Q: What does DFT-r2SCAN give for substitutional Cd on the In site (Cd$_\text{In}$) in In1 N1?
A: The distance from the Cd atom to its nearest neighbour, N (charge -1) is 2.25 Å and the displacement of the Cd atom from the lattice site (charge -1) is 0.01 Å.